{"formula": "YInN2", "sg": "P4/mmm, no. 123", "xc": "PBEsol", "density of states within about 0.2 eV of the Fermi level [states/eV per atom]": 0.024}
{"formula": "GeCSi6", "sg": "R3, no. 146", "xc": "PET-OMAD-S (machine-learned potential)", "volume [Å³ per atom]": 15.6}
{"formula": "In3Se2S", "sg": "Cm, no. 8", "xc": "PBEsol+D3", "mean electron mass [electron masses]": 0.07}
{"formula": "Ga2Al3As3Sb2", "sg": "Cm, no. 8", "case": "Al-site Si (Si_Al) (site 2 of 3), 1 in 9", "xc": "PET-MAD-S 1.6 (machine-learned potential)", "substitution energy [eV]": 1.58}
{"formula": "Fe4CoPt2Ni", "sg": "Cm, no. 8", "case": "Pt-site Ag (Ag_Pt) (next to 8 Fe, 2 Ni and 2 Pt), 25% Ag", "xc": "PBEsol", "lattice constant a [Å]": 8.138, "lattice constant b [Å]": 3.693, "lattice constant c [Å]": 7.267, "mean distance from the doped site to its 12 nearest neighbours [Å]": 2.640, "change in volume per atom [%]": 0.463}
{"formula": "CsCdBr3", "sg": "P63/mmc", "case": "(10-10) surface, 13.7 Å film", "xc": "PET-MAD-S 1.6 (machine-learned potential)", "surface energy [J/m²]": 0.11}
{"formula": "AlB5N6", "sg": "Cm, no. 8", "case": "N-site C (C_N) (site 3 of 6), 1 in 24", "xc": "LDA", "lattice constant a [Å]": 13.84, "lattice constant b [Å]": 2.611, "lattice constant c [Å]": 4.319, "mean distance from the doped site to its 4 nearest neighbours [Å]": 1.609, "change in volume per atom [%]": 0.509}
{"formula": "Si3H", "case": "freestanding sheet, with Cl for the outermost H", "xc": "PBEsol", "mean distance to the nearest neighbour [Å]": 2.212, "height between the outermost atoms [Å]": 11.17, "distance from a replaced site to the nearest atom of the rest of the film [Å]": 2.070}